DFT results

crystal; space group; case; theory; result
tetragonal PdPtHf₂; P4/mmm; -; HISS; "DOS within ~0.2 eV of EF 0.594 states/eV per atom; ⟨vF⟩ 6.372 10⁵ m/s"
tetragonal InTi₃; I4/mmm; uniaxial [001] strain of +1%; HSE; "DOS within ~0.2 eV of EF 0.540 states/eV per atom; ⟨vF⟩ 3.995 10⁵ m/s; strain energy 0.911 meV/atom; uniaxial tensile stress (negative in compression) 1.790 GPa"
tetragonal Zn₂IrMg; P4/mmm; -; LDA; "DOS within ~0.2 eV of EF 0.409 states/eV per atom; ⟨vF⟩ 6.662 10⁵ m/s"
monoclinic AlZn₃La₂; Cm; -; GGA-PBEsol; "DOS within ~0.2 eV of EF 0.625 states/eV per atom; Voigt–Reuss–Hill shear modulus 32.33 GPa; E_Hill 81.08 GPa; directionally averaged bare plasma frequency 3.382 eV; (ρλ)_avg over directions 17.97 10⁻¹⁶ Ω m²; ν_VRH 0.254"